Simulation summary

crystal	space group	system	theory	remark	result
deposition of solid Co from one Co(CH₂CHCH₂)(CO)₃(g) and 3 O₂(g), releasing 3 CO₂(g), 3 CO(g) and 5/2 H₂(g)	-	-	optB88-vdW//rev-vdW-DF2	this method missed its lab check, putting depositions too far uphill	reaction energy without zero-point or thermal corrections -9.53 eV; free energy change of the reaction at 200 °C, 1 bar of each gas -12.72 eV; free energy change of the reaction at 300 °C, 1 bar of each gas -13.28 eV; free energy change of the reaction at 400 °C, 1 bar of each gas -13.84 eV
aqueous Si-N scission of Si(NH₂)(OH)₂-NH₂ (SiN cluster model) by 2 HF	-	reactants plus 3 explicit H2O, preformed etchant complex conc. 1 M, associative mechanism	LC-ωPBE-D3(BJ)/SMD//B3LYP-D4	this method missed its lab check; ωB97M-V's Si-N barriers are far below those from measured etch rates	largest free energy barrier at 25 °C measured from the reactants or any preceding minimum 46.4 kJ mol⁻¹; log10 of the per-bond transition state theory rate in s⁻¹ at 25 °C with 1 M preformed etchant complex 4.7
RhH(PF₃)₄* → RhH(PF₃)₃* + PF₃* on CO-precovered Rh(111) (5.7 CO/nm²)	-	1.57 nm² surface supercell	optB88-vdW//rev-vdW-DF2	the same calculation in rev-vdW-DF2 missed its lab check on clean surfaces' barriers; it binds differently on the clean surface; the clean surface's value is doubtful	difference in gas-referenced transition-state energy between the covered and clean surfaces (covered − clean) 0.02 eV
α-quartz SiO2	P3221	Ge on Si's site next to interstitial Na, net spin 0 μB at charge +1 and 1 μB at charge 0, in a metastable form at charge +1	DD-r2SCAN	one charge is never the lowest (negative U); one vibration describes it poorly; from an extrapolated curve; such values missed their lab check	mean number of phonons emitted (Huang–Rhys factor) on relaxing in charge state 0 from the charge +1 geometry 96
a-InZnO (In:Zn = 1:1)	-	O atom (neighbours Zn at 1.85 Å (which has 3 O), Zn at 2.01 Å (4 O), Zn at 2.07 Å (4 O), In at 2.09 Å (5 O); 3.67 Å from the defect) at an O vacancy (charge +2; the missing O was bonded to 1 In and 2 Zn; nearest metals Zn at 2.0 Å, In at 2.1 Å, Zn at 2.4 Å, Zn at 3.4 Å and Zn at 3.4 Å)	HSE06 on r2SCAN geometries	such values missed their lab check; a learned potential made the glass; includes a lasting rearrangement of the glass; the sign means little, as η is near 1	¹⁷O quadrupole coupling C_Q (eQV_zz/h) 2.97 MHz; asymmetry parameter of the nuclear quadrupole interaction 0.99
Si–Si cleavage step in silicon wet etching by aqueous OH⁻ with N(CH₃)₄⁺ (cluster model SiH(SiH₃)(OH)-SiH₃)	-	reactants plus 3 explicit H2O, preformed etchant complex conc. 1 M, associative mechanism	ωB97M-V/C-PCM//B3LYP-D4	this method missed its lab check	largest free energy barrier at 25 °C measured from the reactants or any preceding minimum 54.4 kJ mol⁻¹; log10 of the per-bond transition state theory rate in s⁻¹ at 25 °C with 1 M preformed etchant complex 3.3
the reaction Ni(CH2CHCH2)(Cp)* + H* → Ni(CH2CHCH2)* + CpH* on Ni/Si-terminated NiSi(111) precovered with 2.6 H per nm²	-	1.16 nm² cell	r2SCAN+rVV10//rev-vdW-DF2	the same calculation in rev-vdW-DF2 missed its lab check on clean surfaces' barriers; the layer rearranges into a higher form than its reference, and a lower one may exist; the clean surface's value is doubtful; the clean surface was searched harder than the layer; DFT didn't follow the whole path; it binds differently on the clean surface	difference in gas-referenced transition-state energy between the covered and clean surfaces (covered − clean) 0.41 eV
nitrogen on the oxygen site near the Al₂O₃/Al₀.₂₅Ga₀.₇₅N(0001) interface	-	1.7 Å into amorphous Al₂O₃ from interface 2 (N face, (000-1), of Al₀.₂₅Ga₀.₇₅N), site bonded to 3 Al	DFT-HSE06	one site in one model; includes a wider rearrangement of the stack; not converged with the cell's size; this method missed its lab check; includes rebonding	1D configuration coordinate offset ΔQ, charge states +2/0 12.1 amu^½ Å
non-crystalline In–Ga–Zn oxide with [In]:[Ga]:[Zn] = 3:1:2	-	O atom (bonded to 2 In and 2 Zn; 3.08 Å from the defect) at interstitial H (charge -1; as H on metal; nearest metals Zn at 1.7 Å, In at 1.9 Å, In at 2.2 Å, In at 2.8 Å and In at 3.2 Å)	HSE06 on r2SCAN geometries	such values missed their lab check; a learned potential made the glass; usually not the lowest form at this charge	¹⁷O quadrupole coupling C_Q (eQV_zz/h) 1.85 MHz
non-crystalline In–Ga–Zn oxide with [In]:[Ga]:[Zn] = 1:4:1	-	O atom (of a hydroxyl; neighbours Ga at 1.85 Å (which has 4 O), Ga at 1.87 Å (5 O); H at 1.062 Å; 1.06 Å from the defect) at interstitial H (charge -1; as a hydroxyl; nearest metals Ga at 2.3 Å, Ga at 2.5 Å, Ga at 2.5 Å, Ga at 2.9 Å and In at 3.3 Å)	LAK ΔSCF on r2SCAN geometries	a learned potential made the glass; metals trap two of the electrons, and in HSE06 such forms are almost never as stable as charge +1; includes a lasting rearrangement of the glass; without the cell's charged background, about 0.2 eV higher per unit of positive charge	core-electron binding energy shift ΔCEBE of O 1s from the O mean in the defect-free film 1.17 eV
the aqueous cleavage of the Zr-O bond of ZrF3-OSi(OH)3 (a cluster model of a silicate of Zr) by HF2⁻	-	3 further explicit waters, etchant at 1 mol/L, a path on which the metal first binds the new group	ωB97M-V/SMD//B3LYP-D4	this method missed its lab check; the change with temperature is unreliable; the metal has fewer neighbors than in many solids, so may react far more easily than its film; the metal may hold too few waters; ωB97M-V's barriers on metals are below measured ones; forms with a further bridge, which can be much lower, were left out	largest free energy barrier at 80 °C measured from the reactants or any preceding minimum 35.4 kJ mol⁻¹; log10 of the Eyring rate constant per bond (s⁻¹) at 80 °C and 1 M etchant 7.6
alpha-gallium(III) nitride	-	As-on-N substitution adjacent to a Ca-on-Ga substitution (As_{N}–Ca_{Ga}), charge +3, atom: Ca with 6 N at 2.21 to 2.49 Å, 4 Ga at 2.47 to 2.82 Å and 1 As at 2.62 Å, part of the defect	r2SCAN ΔSCF	such values missed their lab check, which had only other elements	Ca 2p binding energy minus that of calcium substituting for gallium in charge state -1 1.78 eV; initial-state contribution to the Ca 2p core-level shift relative to substitutional Ca on the Ga site in charge state -1 2.10 eV; final-state component of the Ca 2p CLS (vs. Ca_Ga with q = -1) -0.32 eV
F-43m phase of AlAs with Mg-for-Al substitution at 6.25% of the Al positions (doping level 1.4×10²¹ cm⁻³)	-	regularly spaced neutral dopants, constrained to the pristine r2SCAN cell, no SO coupling	HSE06 on r2SCAN geometries	not checked against measurements	energy of the VBM above the Fermi level for the undoped host at the same hole concentration, assuming rigid bands 0.238 eV; density of states at the Fermi energy for a rigid-band model of the pristine host with equal hole density 8.6e+21 per eV per cm³
H₂ adsorbed on Cl-precovered (8.6 nm⁻²) Al-terminated Al₃Ta(110)	-	1.4 nm² surface supercell	RPBE//rev-vdW-DF2	the same calculation in rev-vdW-DF2 missed its lab check on clean surfaces; the surface itself rearranges; the layer has a lower arrangement that the search missed; may include a further rebuilding of the surface	adsorption energy (negative values indicate binding) 0.01 eV; weakening of adsorption relative to the clean surface (positive if weaker) 0.00 eV
Si(100)-(2×1):Cl with one Cl per dimer atom	-	etch step (*Si)2(*SiCl)SiCl → the surface without it + SiCl2(g) (SiCl2 leaving, with its neighbour's Cl; doped with As; As in place of a subsurface Si, two bonds from the site), 1.18 nm² supercell	HSE06-D3(BJ)//r2SCAN+rVV10	its k-points omit Γ, so the gap may be too wide; the saddle covers only part of the step	calculated thin-slab bandgap (transition state, surface states included) 1.14 eV
trigonal Al₃Ni₂	P-3m1	vacancy-mediated Ge diffusion, Ge substituting for Ni together with an Ni vacancy as the initial state, whose lowest-energy solute-vacancy complex places Ge on an Al site	optB86b-vdW on r2SCAN geometries	the same calculation in r2SCAN missed its lab check; an upper bound	diffusion activation energy at constant vacancy concentration 2.41 eV
aqueous cleavage of the Si-O bond of Si(OH)3-OB(OH)2 (a cluster model of borosilicate glass) by F⁻ with NH4⁺	-	reactants plus 3 explicit H2O, preformed etchant complex conc. 1 M, associative mechanism	r2SCAN-D4/SMD//B3LYP-D4	this method missed its lab check	G_rel of the reactant complex (RC) at 25 °C, with the infinitely separated reactants set to zero -3.7 kJ mol⁻¹; Gibbs energy of activation Δ‡G for TS1 measured from the isolated reactants (formation of the Si-F bond, 25 °C) 37.1 kJ mol⁻¹; ΔGIM relative to the sum of the isolated reactants (adduct intermediate, T = 25 °C) 7.9 kJ mol⁻¹; Gibbs free energy of TS2 (Si–O bond cleavage) relative to the separated reactants at 25 °C 43.5 kJ mol⁻¹; relative Gibbs energy of the post-reaction complex (25 °C, separated reactants as zero) 13.8 kJ mol⁻¹
tungstenite (tungsten disulphide)	P6₃/mmc	Nb-on-W substitution (Nb_{W})	DFT-HSE06	may be too deep; less sure for a partly filled d or f shell; this method missed its lab check	(0/1−) defect level above the top of the valence band 0.10 eV
bare Cu(111) surface	-	Cl atom (bonded to C, and to Cu of the surface; one of 2 alike) of intact adsorbed CCl4, 1.14 nm⁻² coverage	r2SCAN ΔSCF on r2SCAN+rVV10 geometries	its lab check passed, but had no case like this; at best metastable, as a reacted form is lower	Cl 2p3/2 BE (vs. EF, one-point calibration to experiment) 199.91 eV
HCl* decomposition into Cl* and H* on the Si-terminated (110) surface of Mo₃Si precovered with 11.8 O atoms per nm²	-	1.35 nm² surface supercell	harmonic transition-state theory on RPBE//rev-vdW-DF2	the surface itself rearranges; an adsorbed state may be short-lived; the layer has a lower arrangement that the search missed	log10 kf(200 °C) in s⁻¹ 6.7; log10 kf(300 °C) in s⁻¹ 7.8; log10 kf(400 °C) in s⁻¹ 8.5
amorphous In-Zn oxide (In:Zn = 2:1)	-	Zn atom (neighbours O at 1.91, 1.97, 2.04 and 2.06 Å; nearest metal Zn at 2.89 Å; 3.25 Å from the defect) at interstitial H (charge +1; as a hydroxyl; nearest metals Zn at 2.4 Å, In at 2.6 Å, In at 2.8 Å, In at 2.9 Å and In at 3.0 Å)	LAK on r2SCAN geometries	such values missed their lab check; a learned potential made the glass; the structure isn't a minimum in HSE06	⁶⁷Zn NMR quadrupolar coupling parameter C_Q 28.8 MHz; asymmetry parameter of the nuclear quadrupole interaction 0.77
homogeneous gas-phase protolytic reaction between Ta(NH₂)₂Br₃ and NH₃ producing Ta(NH₂)₃Br₂ and HBr	-	-	transition-state theory with Eckart tunneling on CCSD(T)//ωB97X-D3(BJ)	the same calculation in ωB97M-V missed its lab check on rates; its basis overbinds saddles with such heavy atoms, so the barrier is probably too low	log₁₀ of the rate coefficient in cm³ molecule⁻¹ s⁻¹ at 100 °C in the high-pressure limit -18.5; log₁₀ of the rate coefficient in cm³ molecule⁻¹ s⁻¹ at 200 °C in the high-pressure limit -17.5; log₁₀ of the rate coefficient in cm³ molecule⁻¹ s⁻¹ at 300 °C in the high-pressure limit -16.8; log₁₀ of the rate coefficient in cm³ molecule⁻¹ s⁻¹ at 400 °C in the high-pressure limit -16.2
diffusion of the pair of substitutional Cu and a vacancy on Al sites along the coincidence interface of Al3Sc(111) with O-terminated α-quartz SiO2(0001)	-	3:4 coincidence cell, rotation angle 30°, SiO₂ strained by 1.7% and 1.7%	RPBE	the same calculation in r2SCAN missed its lab check; an idealized interface; a lower structure may exist	migration energy barrier in the [10-1] direction 1.75 eV; migration energy barrier in the [-12-1] direction 1.75 eV; migration barrier along the easiest direction, referenced to bulk 0.74 eV; migration barrier in the easiest direction minus the bulk's, plus the segregation energy -1.38 eV
zinc-blende aluminium arsenide	-	Te-on-As substitution adjacent to the H interstitial (Te_{As}–Hᵢ), defect charge of 0	DFT-r2SCAN	-	net Bader charge of one aluminum atom located 0.7 Å from the centre of the defect 2.04 e; average net Bader charge of 3 arsenic atoms at a distance of 2.5 Å from the defect centre -2.00 e; average net Bader charge of 3 aluminum atoms at a distance of 3.9 Å from the defect centre 2.01 e; average net Bader charge of 3 aluminum atoms at a distance of 4.2 Å from the defect centre 1.98 e; average net Bader charge of 3 arsenic atoms at a distance of 4.7 Å from the defect centre -1.98 e; net Bader charge of one arsenic atom located 4.8 Å from the centre of the defect -1.99 e
bulk crystalline HfF₄	C2/c	etch reaction HfF4(s) + en(g) → HfF4(en)(g) (en = ethylenediamine)	ωB97M-V//r2SCAN+rVV10	only r2SCAN+rVV10 has a lab check's verdict	overall reaction energy per removed atom 0.74 eV
cubic ordered Mg₀.₂₅Zn₀.₇₅Se	P-43m	P-on-Se substitution (P_{Se}), alloy with ordered site occupancies	DD-RSH-CAM	a charge may not be stable; a further charge may be stable; this method missed its lab check	highest stable charge state 5 e
β-phase Si₃N₄ (10-10) surface functionalized with NH₂ at 4.5 groups/nm² and NH at 4.5 groups/nm²	-	etch step (*N)3SiF + HF(g) → (*N)2SiF2 + *NH (HF breaking the Si-N back bond), 1.32 nm² supercell	r2SCAN+rVV10	this method missed its lab check on barriers; a higher saddle may lie on the way	ΔE‡ relative to the adsorbed reactants 1.87 eV; E(TS) − E(separated reactants) 0.92 eV; Ea,rev 1.41 eV
non-polar orthorhombic (Pbcn) Hf0.5Zr0.5O2 with Mg on 6.25% of the cation sites and Ta on 12.5% of the cation sites	-	stress-free, one quasi-random Hf13Zr13Ta4Mg2O64 cell	DFT-r2SCAN	not checked against measurements	smallest of the three pseudocubic lattice parameters 4.905 angstrom; middle pseudocubic lattice parameter 5.205 angstrom; longest edge of the pseudocubic cell 5.720 angstrom
reaction Hf(CH3O)(MeCp)2(NH2)* → Hf(CH3OH)(MeCp)2(NH)* on Hf/N-terminated HfN(100)	-	-	harmonic transition-state theory on RPBE//rev-vdW-DF2	the barrier may be far too high, as the path may not begin at the reactant's lowest pose	log10 kf(200 °C) in s⁻¹ -9.3; log10 kf(300 °C) in s⁻¹ -5.3; log10 kf(400 °C) in s⁻¹ -2.6
bare NiO(100)	-	reaction NiCl2(CO)* + CO(g) → NiCl2(CO)2* at a top Ni atom (originally bonded to 5 O), 1.38 nm² cell	RPBE//r2SCAN+rVV10	not checked against measurements; a state may be metastable; another spin state is close in energy; electrons also move or pair	ΔE_rxn for the ligand-uptake step -0.67 eV
cubic trinickel aluminide	Pm-3m	L1₂, sheared along [11-2] on (111), normal and other shear stresses relaxed	DFT-PBEsol	-	relative change in shear-plane spacing at 1.4% shear strain 0.0 %; relative change in shear-plane spacing at 3.5% shear strain 0.0 %; relative change in shear-plane spacing at 7% shear strain 0.1 %; relative change in shear-plane spacing at 10.5% shear strain 0.2 %
Si-N bond breaking by H2O (H₂SO₄-assisted, aqueous, Si3N4 cluster model Si(OH)₃-N(SiH₃)₂)	-	reactants plus 3 explicit H2O, preformed etchant complex conc. 1 M, associative mechanism	ωB97M-V/C-PCM//B3LYP-D4	this method missed its lab check	relative Gibbs energy of the post-reaction complex (25 °C, separated reactants as zero) -20.2 kJ mol⁻¹